DFT results

Formula & Symmetry & Case & Theory & Remark & Result \\
\hline
Te$_{5}$Se$_{7}$ & #1 & +2% biaxial strain in the (001) plane, other dimensions held & DFT (PBEsol) & - & mean distance to the nearest neighbour 2.559 Å; shortest distance from Se to its first shell of neighbours 2.467 Å; longest distance from Se to its first shell of neighbours 2.696 Å \\
PbTi2SnO6 & P4/mmm & - & hybrid DFT (HSE06) & - & theoretical smallest direct gap 2.347 eV \\
Ni5Ge3 & C2/c & at 10 GPa & DFT (PBEsol) & - & longest distance from Ge to its first shell of neighbours 2.661 Å; change in volume -4.746 % \\
Bi$_{2}$Te$_{3}$ & - & 2D form & DFT (PBE) & - & lattice constant a 4.428 Å; mean distance to the nearest neighbour 3.123 Å; height between the outermost atoms 7.573 Å; shortest distance from Bi to its first shell of neighbours 3.083 Å; longest distance from Bi to its first shell of neighbours 3.286 Å \\
MgCoGaO$_{4}$ & #74 & - & PBE+U & - & volume 10.2 Å³ per atom \\
HfPtS$_{4}$ & #10 & - & DFT (r2SCAN) & - & hole mass (harmonic mean over directions) 0.601 m_e \\
Sn$_{7}$Si$_{5}$ & #156 & - & SevenNet-l3i5 (machine-learned potential) & - & elastic constant C44 12.30 GPa \\
ordered GaTe$_{0.5}$Se$_{0.25}$S$_{0.25}$ & #156 & P3m1 order with 12% unlike pairs & HSEsol & - & theoretical band gap 0.92 eV \\
Hf$_{2}$Zr$_{2}$CN$_{3}$ & #187 & - & DFT (PBEsol) & - & theoretical band gap 0.00 eV \\
ordered Hg$_{0.4}$Zn$_{0.6}$S$_{0.4}$Se$_{0.6}$ & #160 & - & PET-OMat-S (machine-learned potential) & - & bulk modulus 53 GPa \\
Mo2O3S3 & C2/m & at 7.5 GPa & DFT-LDA & - & density of states within about 0.2 eV of the Fermi level 0.335 states/eV per atom \\
HfNCl & #166 & - & PBE+D3(BJ) & - & lowest optical phonon at the zone centre (negative if imaginary) 105.2 cm⁻¹; mean electronic relative permittivity 5.186 \\
Ba2ZrTiO6 & Fm-3m & -1.5% uniaxial strain along [110] & PET-OMAD-S (machine-learned potential) & - & volume 13.4 Å³ per atom \\
ordered Sn$_{1.5}$Ge$_{0.5}$SiN$_{4}$ & #44 & -1.6% biaxial strain in the (010) plane & DFT (PBEsol) & - & lattice constant a 5.880 Å; lattice constant b 6.122 Å; lattice constant c 8.357 Å; density 6.590 g/cm³; mean distance to the nearest neighbour 1.932 Å; shortest distance from Si to its first shell of neighbours 1.848 Å \\
HfTa$_{2}$Nb$_{2}$N$_{5}$ & #166 & - & DFT (PBEsol) & - & formation energy -1.32 eV per atom \\
Pb$_{4}$SnSe$_{5}$ & #139 & -1% biaxial strain in the (001) plane & DFT (PBE) & - & lattice constant a 4.333 Å; lattice constant c 31.01 Å; density 7.659 g/cm³; mean distance to the nearest neighbour 3.057 Å; shortest distance from Pb to its first shell of neighbours 3.064 Å; longest distance from Pb to its first shell of neighbours 3.150 Å \\
ordered In$_{0.25}$Ga$_{0.5}$Al$_{0.25}$As & #160 & on the lattice of InGa2AlP4 & DFT (PBEsol) & - & theoretical band gap 0.38 eV \\
MnVBi$_{2}$Br$_{2}$ & #6 & - & DFT (PBEsol) & not the ground state & formation energy -0.16 eV per atom \\
InGaN2 & P3m1 & - & DFT-LDA & without LO-TO splitting & highest zone-center phonon 666 cm⁻¹ \\
ordered Zr$_{0.5}$Ti$_{0.5}$Si$_{2}$ & #22 & +1.6% biaxial strain in the (010) plane & DFT (r2SCAN) & - & longest distance from Si to its first shell of neighbours 3.333 Å; strain normal to the (010) plane -0.346 % \\
Hf$_{3}$Ta$_{3}$BC$_{5}$ & #8 & +1.6% biaxial strain in the (001) plane & vdW-DF-cx & - & density of states within about 0.4 eV of the Fermi level 0.271 states/eV per atom \\
NbWCN & Pmma & -4.5% biaxial strain in the (001) plane, other dimensions held & DFT (PBEsol) & - & density of states within about 0.2 eV of the Fermi level 0.211 states/eV per atom; energy relative to the unstrained cell 127.2 meV/atom; mean in-plane stress, positive in tension -48.33 GPa \\
SrCaTiSnO$_{6}$ & #47 & - & DFT (PBEsol) & - & volume 12.4 Å³ per atom \\
Ga6P5As & P-4m2 & -0.5% uniaxial strain along [100] & DFT (PBEsol) & - & hole mass (harmonic mean over directions) 0.190 m_e; energy relative to the unstrained cell 0.256 meV/atom; uniaxial stress, positive in tension -0.676 GPa \\